TM run on Cu2TeSe3 in Cc, (010) surface, 11.4 Å film finished: VBM depth below vacuum = 4.70 eV